{"compound": "Y2Ir3Zn", "space_group": "R-3m", "system": "neutral Y vacancy, 24-atom cell", "method": "DFT (r2SCAN)", "density of states within about 0.4 eV of the Fermi level [states/eV per atom]": 0.726}
{"compound": "NbAu2", "space_group": "P6/mmm", "system": "Pb substituting for Au, 1 in 18", "method": "r2SCAN+rVV10", "density of states within about 0.4 eV of the Fermi level [states/eV per atom]": 0.569}
{"compound": "Mg₂Pt₅Sb", "space_group": "Pbam, No. 55", "system": "Sb-site Pb (PbSb), 1 in 4", "method": "AM05", "density of states within about 0.4 eV of the Fermi level [states/eV per atom]": 0.336}
{"compound": "Sr₂Pt₄Si₃", "space_group": "C2, No. 5", "system": "neutral Sr on the Pt site (SrPt) (4-fold site), 36-atom cell", "method": "DFT (PBEsol)", "density of states within about 0.4 eV of the Fermi level [states/eV per atom]": 0.436}
{"compound": "Ba2MgAu4Si3", "space_group": "P-4m2", "system": "neutral Si vacancy (4-fold site), 40-atom cell", "method": "r2SCAN+SOC", "density of states within about 0.4 eV of the Fermi level [states/eV per atom]": 0.427}
{"compound": "CrRu₂Co", "space_group": "P4/mmm, No. 123", "method": "DFT (PBEsol)", "density of states within about 0.4 eV of the Fermi level [states/eV per atom]": 1.122, "largest spin moment on one atom [μB]": 0.458}
{"compound": "Fe₂Ir₉Ni", "space_group": "P4/mmm, No. 123", "system": "Ni-site Pd (PdNi), 1 in 4", "method": "mBEEF", "density of states within about 0.4 eV of the Fermi level [states/eV per atom]": 1.080, "spin polarisation near the Fermi level [%]": 19.43, "largest spin moment on one atom [μB]": 3.142}
{"compound": "Zr₅TaSb₂", "space_group": "C2/c, No. 15", "method": "r2SCAN+SOC", "density of states within about 0.4 eV of the Fermi level [states/eV per atom]": 0.761}
{"compound": "copper germanium selenide", "space_group": "P31m, No. 157", "system": "Ge-site Bi (BiGe), 1 in 6", "method": "DFT (r2SCAN)", "density of states within about 0.4 eV of the Fermi level [states/eV per atom]": 0.383}
{"compound": "Ti₆AlCdP", "space_group": "P6̄2c, No. 190", "method": "rMS-RPBEl", "density of states within about 0.4 eV of the Fermi level [states/eV per atom]": 1.083, "energy of mixing from Ti6Cd2P and Ti6Al2P in the P-62m structure [meV/atom]": 11.08}
{"compound": "PdCu₆", "space_group": "R3̄m, No. 166", "system": "Cu-site Pt (PtCu) (site 3 of 3), 1 in 24", "method": "hybrid DFT (HSE06)", "density of states within about 0.4 eV of the Fermi level [states/eV per atom]": 0.234}
{"compound": "FeAl₆Si₂", "space_group": "P6̄2m, No. 189", "system": "Si-site Ge (GeSi), 1 in 6", "method": "vdW-DF-cx", "density of states within about 0.4 eV of the Fermi level [states/eV per atom]": 0.369}
{"compound": "CoRu₈", "space_group": "C2/m, No. 12", "method": "vdW-DF2", "density of states within about 0.4 eV of the Fermi level [states/eV per atom]": 1.170}
{"compound": "Fe₅Pt₆Ni", "space_group": "Cmmm, No. 65", "method": "DFT (r2SCAN)", "density of states within about 0.4 eV of the Fermi level [states/eV per atom]": 0.595, "spin polarisation near the Fermi level [%]": -54.92, "largest spin moment on one atom [μB]": 3.442}
{"compound": "tavorite-type HFeSO5", "space_group": "C2/c", "measured": "HFeSO5 (Pnma): ordered moment 4.55 μB (for Fe, 4.2 K, neutron powder diffraction)", "method": "DFT (PBEsol)", "remark": "not the ground state; doubtful: the moment doesn't fit the electron count, so bands are partly filled on this k-mesh", "density of states within about 0.4 eV of the Fermi level [states/eV per atom]": 0.362, "spin polarisation near the Fermi level [%]": -69.12, "largest spin moment on one atom [μB]": 3.858}
{"compound": "Hf₂Ir", "space_group": "I4/mcm, No. 140", "system": "Ir-site Ag (AgIr), 25% Ag", "method": "rev-vdW-DF2", "density of states within about 0.4 eV of the Fermi level [states/eV per atom]": 1.096}
{"compound": "Cs2NaTiF6", "space_group": "Fm-3m", "system": "neutral Cs vacancy, 30-atom cell", "method": "DFT (r2SCAN)", "density of states within about 0.4 eV of the Fermi level [states/eV per atom]": 0.160, "spin polarisation near the Fermi level [%]": 99.76, "net spin moment of the cell [μB]": 2.001, "largest spin moment on one atom [μB]": 0.746}
{"compound": "SrMg₂Sn₄", "space_group": "P1̄, No. 2", "method": "BLYP", "density of states within about 0.4 eV of the Fermi level [states/eV per atom]": 0.386}
{"compound": "Mn₄AuSiC₂", "space_group": "P6̄m2, No. 187", "system": "neutral Si on the Mn site (SiMn) (site 1 of 2), 32-atom cell", "method": "DFT (r2SCAN)", "density of states within about 0.4 eV of the Fermi level [states/eV per atom]": 0.417, "spin polarisation near the Fermi level [%]": -24.44, "net spin moment of the cell [μB]": 39.32, "largest spin moment on one atom [μB]": 2.917}
{"compound": "TaWS₄", "space_group": "R3m, No. 160", "system": "S-site As (AsS) (site 4 of 4), 1 in 16", "method": "rVV10", "density of states within about 0.4 eV of the Fermi level [states/eV per atom]": 0.374}
{"compound": "Ga₇Al₃", "space_group": "P1̄, No. 2", "system": "Ga-site Ge (GeGa) (site 4 of 4), 1 in 28", "method": "DFT (LDA)", "remark": "doubtful: the cells may differ in a second way, such as a distortion that only some of them made, so their differences needn't come from the stated change", "density of states within about 0.4 eV of the Fermi level [states/eV per atom]": 0.364}
{"compound": "Ti2Ni2Ga", "space_group": "P4/mbm", "method": "AM05", "density of states within about 0.4 eV of the Fermi level [states/eV per atom]": 0.684}
{"compound": "Mn₂Al", "space_group": "I4/mmm, No. 139", "system": "Mn-site Co (CoMn), 1 in 18", "method": "optB88-vdW", "density of states within about 0.4 eV of the Fermi level [states/eV per atom]": 0.882}
{"compound": "Sc2Rh4ZnGe", "space_group": "C2/m", "method": "DFT (PBEsol)", "remark": "doubtful: the average over energy may be far from the value at the Fermi level itself, and can even change the other way", "density of states within about 0.4 eV of the Fermi level [states/eV per atom]": 0.251}